Simulation summary

When La3Ga2 (space group I4/mmm) (biaxial ε∥ = -3%, (001) plane) is calculated with HSE, the DOS within ~0.2 eV of EF is 0.894 states/eV per atom.
When Y3InO (space group Pm-3m) is calculated with HSE, the calculated band gap is 0.00 eV.
When Ti6Nb2VZn3 (space group Cmmm) (-2.4% biaxial strain in the (001) plane) is calculated with r²SCAN, the lowest zone-center optical phonon frequency (negative if imaginary) is 18.23 cm^-1.
We ran LDA on magnesium gallium selenide (space group P-42m) (remark: without LO-TO splitting) and found that its highest phonon wavenumber at q = 0 (without LO–TO splitting) is 312 cm^-1.
We ran HSE on PbTi4O9 (space group C2) (in the PbGe4O9 lattice) (remark: without LO-TO splitting) and found that its highest phonon wavenumber at q = 0 (without LO–TO splitting) is 922 cm^-1.
We ran HSE on SrAlGaS4 (space group I222) and found that its D_calc is 3.117 g/cm3, its mean nearest-neighbour (NN) spacing is 2.393 Å, its length of lattice vector a is 5.935 Å, its b lattice parameter is 7.457 Å, its c-axis lattice parameter is 7.524 Å and its average distance from Al to its 4 nearest neighbors is 2.260 Å.
When YSc2In3TeS5 (space group Cm) is calculated with MACE-MPA-0 (machine-learned potential), the modulus of rigidity (Hill average) is 10.81 GPa, the Young's modulus (Voigt–Reuss–Hill average) is 24.90 GPa, the highest Γ-point phonon frequency of the simulation cell is 310.5 cm^-1, the polycrystalline Poisson's ratio ν (Hill average) is 0.152, the longitudinal sound velocity vl (polycrystalline) is 2.511 km/s and the polycrystalline shear wave velocity is 1.609 km/s.
We ran MGGAC on AlNO4 (space group P21) and found that its calculated minimum direct band gap is 7.061 eV.
We ran r²SCAN on Pt6MgAl (space group Fm-3m) and found that its average volume per atom is 14.9 Å3/atom.
We ran PET-OMat-S (machine-learned potential) on V3FeO6 (space group R3) (remark: doubtful: the result may have an error that comes from the set-up or the analysis) and found that its highest Γ-point phonon frequency of the simulation cell is 803.2 cm^-1.
When SrCdO2 (space group Pnma) is calculated with GGA-PBEsol (remark: doubtful), the static dielectric constant κ is 16.4.
We ran r²SCAN on PbSc2HfO6 (space group R3) and found that its D_calc is 7.290 g/cm3, its mean nearest-neighbour (NN) spacing is 2.099 Å, its length of lattice vector a is 5.549 Å, its c-axis lattice parameter is 14.65 Å and its ⟨d⟩ from the Hf site to its 6 NNs is 2.107 Å.